First-principles data

amorphous ternary oxide containing gallium and zinc in a mole ratio of 1 to 5, O atom (neighbours Ga at 1.81 Å (which has 3 O), Zn at 1.93 Å (4 O), Zn at 1.98 Å (4 O); 2.87 Å from the defect) at an O vacancy holding one H (charge +1; as H on metal; the missing O was bonded to 1 Ga and 3 Zn; nearest metals Zn at 1.9 Å, Ga at 2.0 Å, Zn at 2.0 Å, Zn at 2.4 Å and Zn at 3.1 Å)
functional: HSE06 ΔSCF on r2SCAN geometries
remark: not checked against measurements; a learned potential made the glass; without the cell's charged background, about 0.2 eV higher per unit of positive charge
O 1s binding energy relative to the average for oxygen in the defect-free film: -0.55 eV

underdense amorphous InGaZnO$_4$ of density 4.75 g/cm³, O atom (neighbours Ga at 1.82 Å (which has 4 O), Ga at 1.85 Å (4 O), In at 2.15 Å (5 O); 3.75 Å from the defect) at an O vacancy (charge +2; the missing O was bonded to 1 In, 1 Ga and 2 Zn; nearest metals Zn at 1.9 Å, Ga at 2.2 Å, In at 2.6 Å, Zn at 2.7 Å and Zn at 3.0 Å)
functional: LAK ΔSCF on r2SCAN geometries
remark: not checked against measurements; a learned potential made the glass; includes a lasting rearrangement of the glass; without the cell's charged background, about 0.2 eV higher per unit of positive charge
O 1s binding energy relative to the average for oxygen in the defect-free film: 0.25 eV

SiO2 on Si(110), added O atom (bonded to 2 Si at 1.61 to 1.62 Å with an angle of 160°; 7.9 Å into the Si from the interface) at interstitial O (charge 0; 7.9 Å into the Si from the interface) in a stack
functional: HSE06 ΔSCF
remark: atoms' shifts narrowly missed their lab check; one small model of the interface; includes this model's interface dipole
O 1s core-level shift with respect to the mean binding energy in the interior of a-SiO$_2$ without the defect: -1.70 eV

amorphous ternary oxide containing indium and gallium in a mole ratio of 1 to 1, O atom (of a hydroxyl; neighbours In at 2.17 Å (which has 6 O), In at 2.40 Å (5 O), In at 2.47 Å (6 O); H at 0.972 Å; 0.97 Å from the defect) at an O vacancy holding two H (charge +2; as one H on metal and a hydroxyl; the missing O was bonded to 2 In and 1 Ga; nearest metals Ga at 1.8 Å, In at 2.3 Å, In at 2.9 Å, In at 3.7 Å and Ga at 3.7 Å)
functional: LAK ΔSCF on r2SCAN geometries
remark: a learned potential made the glass; without the cell's charged background, about 0.2 eV higher per unit of positive charge
O 1s binding energy relative to the average for oxygen in the defect-free film: 1.34 eV

amorphous ternary oxide containing indium and zinc in a mole ratio of 1 to 5, O atom (neighbours Zn at 1.90 Å (which has 3 O), Zn at 1.92 Å (3 O), Zn at 1.98 Å (4 O), Zn at 2.01 Å (4 O); 3.5 Å from the defect) at an O vacancy holding one H (charge +1; as H on metal; the missing O was bonded to 1 In and 3 Zn; nearest metals In at 2.0 Å, Zn at 2.1 Å, Zn at 2.3 Å, Zn at 3.1 Å and Zn at 3.2 Å)
functional: HSE06 ΔSCF on r2SCAN geometries
remark: not checked against measurements; a learned potential made the glass; without the cell's charged background, about 0.2 eV higher per unit of positive charge
O 1s binding energy relative to the average for oxygen in the defect-free film: 0.63 eV

amorphous multicomponent oxide with In, Ga and Zn cations in a mole ratio of 3:2:1, O atom (neighbours Ga at 1.85 Å (which has 4 O), Zn at 1.95 Å (4 O), In at 2.14 Å (6 O); 2.57 Å from the defect) at interstitial H (charge -1; as H on metal; nearest metals In at 1.8 Å, Ga at 2.0 Å, Zn at 2.0 Å, Ga at 2.8 Å and Ga at 3.1 Å)
functional: HSE06 ΔSCF on r2SCAN geometries
remark: not checked against measurements; a learned potential made the glass; usually not the lowest form at this charge; without the cell's charged background, about 0.2 eV higher per unit of positive charge
O 1s binding energy relative to the average for oxygen in the defect-free film: -0.38 eV

amorphous In-Ga-Zn oxide (In:Ga:Zn = 5:1:6), O atom (neighbours Zn at 1.90 Å (which has 3 O), Zn at 1.95 Å (4 O), Zn at 1.98 Å (4 O), Zn at 2.09 Å (4 O); 2.61 Å from the defect) at an O vacancy (charge +2; the missing O was bonded to 2 In and 2 Zn; nearest metals Zn at 2.1 Å, In at 2.2 Å, In at 2.6 Å, Zn at 2.8 Å and Zn at 3.1 Å)
functional: HSE06 ΔSCF on r2SCAN geometries
remark: not checked against measurements; a learned potential made the glass; without the cell's charged background, about 0.2 eV higher per unit of positive charge
O 1s binding energy relative to the average for oxygen in the defect-free film: 0.83 eV

non-crystalline HfO$_2$ layer over a non-crystalline In$_3$GaZn$_2$O$_8$ underlayer, O atom (bonded to 1 Zn at 1.98 Å, 1 Hf at 2.01 Å and 1 In at 2.11 Å; 6.5 Å from the defect's centre; 0.7 Å into the amorphous In3GaZn2O8 from the interface) at an O vacancy with added 2 H (charge +4; 0.3 Å into the amorphous In3GaZn2O8 from the interface) in a stack
functional: PBEsol ΔSCF on HSE06 geometries
remark: atoms' shifts narrowly missed their lab check; one small model of the interface; includes a wider rearrangement of the stack; the passivant doesn't stay bonded at the defect
O 1s core-level shift with respect to the mean binding energy in the interior of a-In$_3$GaZn$_2$O$_8$ without the defect: 0.34 eV
initial-state contribution to the O 1s core-level shift relative to the mean line position inside defect-free amorphous In$_3$GaZn$_2$O$_8$: 0.37 eV
core-hole relaxation contribution to the O 1s chemical shift vs. the defect-free a-In$_3$GaZn$_2$O$_8$ interior average: -0.03 eV